| compound | symmetry | system | functional | remark | result |
|---|---|---|---|---|---|
| Pt4Co | I4/m | - | r2SCAN meta-GGA | - | D(E) averaged from about 0.4 eV below to about 0.4 eV above EF 0.975 states/eV per atom; spin polarization P close to the Fermi level -28.24 %; largest local magnetic moment (spin contribution) 2.237 μ_B |
| tetragonal CaNiGe | P4/nmm | - | HSE06 hybrid DFT | - | D(E) averaged from about 0.2 eV below to about 0.2 eV above EF 0.526 states/eV per atom |
| rhombohedral Na2AgSbCl6 | R3 | Mn-for-Ag substitution, site fraction 1/4 | BEEF-vdW | - | total magnetic moment per cell 4 μ_B; largest local magnetic moment (spin contribution) 4.236 μ_B |
| Cr2B | - | (010)-oriented film, thickness of about 7 Å, with substitution of the outermost Cr by Mn | r2SCAN meta-GGA | doubtful | D(E) averaged from about 0.2 eV below to about 0.2 eV above EF 0.727 states/eV per atom; spin polarization P close to the Fermi level 14.05 %; largest local magnetic moment (spin contribution) 3.288 μ_B |
| hexagonal TaNi3 | P63/mmc | vanadium-for-Ta substitution, site fraction 1/6 | r2SCAN meta-GGA | - | energy of substitution 0.6 eV |
| Al4N3P | P3m1 | neutral P-on-Al antisite (site 4 of 4), 32-atom cell, from the pure elements | DFT (PBEsol) | - | ΔEf 0.3 eV |
| rhombohedral KInCl3 | R3 | - | DFT (PBEsol) | - | polycrystalline shear modulus in the Voigt-Reuss-Hill approximation 6.05 GPa; Hill Young's modulus EH 16.39 GPa; elastic constant C11 30.50 GPa; elastic constant C12 18.92 GPa |
| orthorhombic Ca2ZnO3 | Immm | - | HSE06 hybrid DFT | - | calculated maximum gap around the Fermi energy 4.432 eV; calculated energy gap between occupied and unoccupied states 4.432 eV |
| CsRbHOCl | Cm | (010) surface, 12.9 Å film | r2SCAN meta-GGA | - | surface energy per unit area 0.4 J m⁻² |
| RuIrCuAl | P4mm | (110) surface, 10.1 Å film | DFT (PBEsol) | - | calculated VBM–CBM gap 0.0 eV |
| orthorhombic Zr2Ti3NbN6 | Pmm2 | neutral Ti on the Zr site (site 2 of 2), periodic cell with 48 atoms | HSE06 hybrid DFT | - | D(E) averaged from about 0.4 eV below to about 0.4 eV above EF 0.331 states/eV per atom |
| NiTeS2 | R-3m | (11-20) surface, 6.8 Å film | r2SCAN meta-GGA | - | surface energy per unit area 0.4 J m⁻² |
| monoclinic Ba2BiTaO6 | - | Lu-for-Ba substitution, site fraction 1/6 | AM05 | doubtful: it includes the strain energy of another functional's geometry | energy of substitution 0.5 eV |
| monoclinic CoPt2Al4 | C2/m | - | HSE06 hybrid DFT | - | D(E) averaged from about 0.4 eV below to about 0.4 eV above EF 0.138 states/eV per atom |
| orthorhombic SnSiO4 | Cmmm | Br-for-O substitution (3-fold site), site fraction 1/16 | r2SCAN meta-GGA | - | energy of substitution 6.3 eV |
| tetragonal ThAsS | P4/nmm | - | SG4 | - | D(E) averaged from about 0.2 eV below to about 0.2 eV above EF 0.340 states/eV per atom |
| Cu2HgSnTe4 | I-42m | Mo substituting for Sn, 1 in 4 | vdW-DF3-opt2 | doubtful: it includes the strain energy of another functional's geometry | energy of substitution 1.8 eV |
| Zr6RuBi2 | P31m | Hf substituting for Zr (14-fold site), 1 in 18 | r2SCAN meta-GGA | - | D(E) averaged from about 0.4 eV below to about 0.4 eV above EF 0.845 states/eV per atom |
| CaMg3O4 | Pmmm | neutral O vacancy (site 3 of 3), 32-atom cell | DSH | - | calculated energy gap between occupied and unoccupied states 4.315 eV |
| ScTi2Sb | Cmcm | (010) surface, 9.8 Å film | DFT (PBEsol) | - | work function Φ 2.7 eV |
| trigonal Sc6RuTe2 | P31m | I-for-Te substitution, site fraction 1/6 | DFT (PBEsol) | - | D(E) averaged from about 0.4 eV below to about 0.4 eV above EF 0.947 states/eV per atom |
| monoclinic In3Ga3STe5 | Cm | freestanding sheet, 2 ML | HISS | doubtful | CBM depth below vacuum 3.8 eV |
| bcc V | - | Sc on a lattice site, site fraction 1/32 | PET-OMat-S (machine-learned potential) | - | energy of substitution 1.5 eV |
| rhombohedral Ge4S2SeTe | R3m | (11-20) face, 3.9 Å thick film | HSEsol | - | CBM depth below vacuum 3.8 eV |
| tetragonal BaTiN2 | P4/nmm | neutral H at an interstitial site, periodic cell with 32 atoms | HSE06 hybrid DFT | doubtful | total magnetic moment per cell 0.000 μ_B; largest local magnetic moment (spin contribution) 0.000 μ_B |
| monoclinic Hf2NiGeSi | C2/m | (010) face, 5.8 Å thick film | r2SCAN meta-GGA | - | average nearest-neighbor distance 2.479 angstrom; film thickness (nucleus to nucleus) 4.237 angstrom; shortest interatomic distance 2.166 angstrom |
| Mo2SSe2Te | Cm | Sb substituting for Te (site 2 of 2), 1 in 4 | DFT-LDA | doubtful: it includes the strain energy of another functional's geometry | energy of substitution 1.1 eV |
| rhombohedral LaOH | R-3m | (11-20) face, 10.0 Å thick film | HSE06 hybrid DFT | - | CBM depth below vacuum 1.0 eV |
| tetragonal MnPt4PdAs | P4/mmm | Re-for-Mn substitution, site fraction 1/4 | r2SCAN meta-GGA | - | energy of substitution 2.5 eV |
| Y2IrSi2 | - | (100)-oriented film, thickness: approx. 13 Å, indexing: ordered cell, substitution: Sc for outermost Y | r2SCAN meta-GGA | - | D(E) averaged from about 0.2 eV below to about 0.2 eV above EF 0.589 states/eV per atom |
| Ca2Au4Zn3Ga | C222 | Ni substituting for Au (site 3 of 3), 1 in 12 | r2SCAN+rVV10 | - | energy of substitution 0.6 eV |
| tetragonal SnS | I4/m | (100) face, 5.5 Å thick film | HSE06 hybrid DFT | - | average nearest-neighbor distance 2.583 angstrom; film thickness (nucleus to nucleus) 3.071 angstrom; shortest interatomic distance 2.566 angstrom |